Within rev-vdW-DF2, the splitting of surface-bound MoF₅ into adsorbed MoF₄ and one fluorine adatom on the silicon-terminated (112) face of tetragonal MoSi₂ precovered with 5.6 iodine atoms per square nanometer (slab cell with a surface area of 1.24 nm²) (remark: the surface itself rearranges; the layer rearranges into a higher form than its reference, and a lower one may exist; the search may have missed a lower arrangement of the layer; further bonds break past the saddle) is found to have a Mo–F distance in the transition state, breaking bond of 2.52 Å, a ν_imag of the transition state (magnitude, slab frozen) of 114 cm^-1, a net Bader charge of the adsorbate at the transition state of -1.98 e and a ΔZPE‡ (forward) of 0.00 eV.